zinc indium gallium oxide (ZnInGaO4) (R3m), strontium substituting for zinc, ordered host, defect in charge state 0
functional: DFT (r2SCAN)
minimum strontium–oxygen separation r_min: 2.26 Å
bond-stretching force constant k between Sr and its nearest O neighbor: 8.2 eV/Å²
distance from Sr to each of its 2nd to 4th closest O neighbours: 2.32 Å
Sr–O stretching force constant for the 2nd to 4th nearest O atoms: 6.3 eV/Å²
separation between strontium and its 5th closest neighboring oxygen atom: 2.53 Å
k_stretch(Sr–O) for the 5th nearest O: 1.9 eV/Å²